Simulation summary

formula & space group & case & functional & result \\
\hline
ThNBr & No. 129 & treated as non-magnetic & DFT-r2SCAN & shear elastic modulus 28 GPa; tensile modulus 68 GPa \\
AgCoF3 & No. 12 & - & r2SCAN+U & formation energy per atom -1.83 eV per atom \\
P4N2H4S5 & No. 1 & - & DFT-HSE06 & calculated minimum direct band gap 3.53 eV \\
α-TiNBr & - & - & r2SCAN+D4 & formation energy per atom -1.65 eV per atom \\
Eu2CdBi2 & No. 36 & - & r2SCAN+rVV10 & crystal density 8.55 g/cm³; E_compound − E_competing phases -12 meV atom⁻¹; cohesive energy per atom 3.10 eV per atom; total DOS at the Fermi energy 0.09 per eV per atom \\
MnAlCl5 & No. 15 & - & r2SCAN+U & average volume per atom 27.1 Å^3/atom \\
AgSnTe2 & No. 166 & - & DFT-r2SCAN & magnetic moment 0.00 μB per atom \\
Pt2Be & Cmcm & - & DFT-r2SCAN & magnetic moment 0.00 μB per atom \\
Y3ScO6 & No. 148 & - & DFT-r2SCAN & formation energy per atom -3.87 eV per atom \\
CaLaAu2Pb2 & No. 115 & - & DFT-r2SCAN & magnetic moment 0.00 μB per atom \\
MnV2N3 & P-62m & no spin & DFT-r2SCAN & compression modulus 361 GPa \\
LiZnFeV2O8 & Cm & element: Li & r2SCAN+U & mean binding energy of the Li 4.82 eV per atom; mean voltage for removing all the Li 4.82 V; swelling with the Li, against the emptied crystal 4.1 %; energy above rivals with all the Li removed 90 meV per atom; mean voltage of taking out all its Li 4.82 V \\
chalcopyrite GaAlN2 & - & - & DFT-PBE & shear elastic modulus 111 GPa; tensile modulus 276 GPa \\
Pb5Fe2O7Cl2 & No. 139 & - & r2SCAN+U+rVV10 & magnetic moment 0.00 μB per atom \\
Ba2HfTiSe6 & No. 156 & - & HSEsol & crystal density 6.14 g/cm³; E_compound − E_competing phases 37 meV atom⁻¹ \\
KAuTe2 & No. 127 & element: K & PBEsol, harmonic & K RMS thermal displacement per Cartesian direction at 298 K from PBEsol 0.184 Å \\